Task: estimate the r2SCAN meta-GGA result for CdSiCTe [#160].
Answer: formation energy 0.57 eV/atom

Q: What does DFT-LDA give for AlGa2BP4 [P-42m]?
A: The formation energy is -0.31 eV/atom.

Task: estimate the DFT (PBE) result for Sc2BiO4Cl [#123].
Answer: formation energy -2.47 eV/atom

Task: estimate the LAK result for GaAl2AsSb2 [#156] (remark: doubtful: it includes the strain energy of another functional's geometry).
Answer: formation energy -0.33 eV/atom